Calculated properties

Q: What does r2SCAN+SOC give for holes in monoclinic Na3ScF6 (remark: The holes are so heavy that they may hop rather than move in bands, which the calculation assumes)?
A: The highest power factor normalised by the relaxation time at 300 K is 4.2 ×10¹⁰ W/(m K² s), the highest power factor normalised by the relaxation time at 600 K is 5.5 ×10¹⁰ W/(m K² s) and the highest power factor normalised by the relaxation time at 900 K is 6.7 ×10¹⁰ W/(m K² s).

Q: What does HSE06+SOC give for holes in RbLiMoO4 in Cc (remark: The holes are so heavy that they may hop rather than move in bands, which the calculation assumes)?
A: The highest power factor normalised by the relaxation time at 300 K is 8.7 ×10¹⁰ W/(m K² s), the highest power factor normalised by the relaxation time at 600 K is 9.2 ×10¹⁰ W/(m K² s) and the highest power factor normalised by the relaxation time at 900 K is 8.7 ×10¹⁰ W/(m K² s).